Within LAK on r²SCAN geometries, an In atom (bonded to 5 O; to 6 O without the defect; 2.60 Å from the defect) at an O vacancy holding one H (charge -1; as H on metal; the missing O was bonded to 2 In, 1 Ga and 1 Zn; nearest metals In at 1.5 Å, In at 1.8 Å, In at 2.6 Å, In at 2.8 Å and Ga at 3.4 Å) in amorphous mixed oxide of indium, gallium and zinc in the atomic proportions 2:3:1 (remark: such values missed their lab check, which had only other elements; a learned potential made the glass; metals trap two of the electrons, and in HSE06 such forms are almost never as stable as charge +1) is found to have a quadrupole coupling C_Q of ¹¹⁵In of 168 MHz.